Computed values

r2SCAN+rVV10 gives a V_Cd^{0} center in Na2CdS2 (sodium cadmium sulfide) (No. 156) a change of the net moment by a vacancy of 0.00 μB.

r2SCAN predicts that a V_S^{0} center in Nb3Ta6Te2S3 (No. 11) has a change of the net moment by a vacancy of 0.00 μB.

r2SCAN gives a neutral V vacancy in Mg2VN3 (Cmc21) a change of the net moment by a vacancy of 1 μB.

r2SCAN gives a V_O^{0} center in orthorhombic NiYO3 perovskite a change of the net moment by a vacancy of 2 μB.